{"formula": "TaSTe", "sg": "I-4m2", "case": "neutral Te vacancy, 24-atom cell, from the pure elements", "xc": "PET-OMat-S (machine-learned potential)", "E_form [eV]": 1.26}
{"formula": "Cd4SO3", "sg": "P-43m", "xc": "SevenNet-l3i5 (machine-learned potential)", "cell volume per atom [Å3/atom]": 19.0}
{"formula": "InGa7Se8", "sg": "P3m1", "case": "neutral Li interstitial, 48-atom cell", "xc": "DFT (LDA)", "theoretical widest band gap in the vicinity of the Fermi level [eV]": 0.444, "theoretical electronic gap between occupied and empty levels [eV]": 0.000}
{"formula": "Li2CuGe", "sg": "F-43m", "case": "(110) surface plane, 8.5 Å film", "xc": "revPBE+D3(BJ)", "vacuum work function [eV]": 3.83}